Calculated properties

unsupported (100) nanosheet comprising 8 cationic layers of t-Hf₀.₅Zr₀.₅O₂ (P42/nmc), orientation referred to a 3.6 Å × 3.6 Å × 5.2 Å cell, cation planes alternately Hf and Zr, 3 surface O per 37 Å² on each face replaced with 2 F apiece
functional: r²SCAN+rVV10
remark: not checked against measurements; it may have no barrier to the lower form; only metastable
E_surf (mean of both faces, relative to the crystal and free HF and H2O at 0 K): -0.8 J/m²
relative energy ΔE with the bulk m-phase (P21/c) and isolated HF and H₂O at 0 K as reference states: -129.9 meV per cation
excess energy over the most stable geometry identified for the same slab: 85 meV per cation
unsigned vacuum potential jump ΔV_vac between opposite faces: 0.65 eV

unsupported (110) nanosheet comprising 6 cationic layers of t-ZrO₂ (P42/nmc), top and bottom surfaces each with 1 additional O bonded as peroxide per 26 Å² in-plane cell, indices in the 3.6 × 3.6 × 5.2 Å basis
functional: r²SCAN+rVV10
remark: not checked against measurements; it may have no barrier to the lower form; only metastable
E_surf (mean of both faces, relative to the crystal and free O2 at 0 K): 2.0 J/m²
E − E_ref (ref.: bulk monoclinic P21/c with isolated O₂ at 0 K): 608.5 meV per cation
energy of the peroxide-bearing film minus that of the bare film and the O₂ consumed, per added O: -0.243 eV
excess energy over the most stable geometry identified for the same slab: 80 meV per cation
unsigned vacuum potential jump ΔV_vac between opposite faces: 0.00 eV
change in ionization potential relative to the bare film (from the bulk VBM, averaged over both surfaces): 0.00 eV

freestanding (010)-oriented HfO₂ thin film 6 cation layers thick, cut from the ferroelectric orthorhombic Pca2_1 phase, polar axis along c, under -3% biaxial strain, clean surfaces
functional: PBEsol on r²SCAN+rVV10 geometries
remark: not checked against measurements
E_surf (mean of both faces, relative to the equally strained crystal): 2.0 J/m²
relative energy (unstrained monoclinic P21/c bulk taken as zero): 652.6 meV per cation
ΔE_bulk of the parent crystal at the same strain vs. the strain-free m-phase (P21/c): 140.6 meV per cation
unsigned vacuum potential jump ΔV_vac between opposite faces: 0.00 eV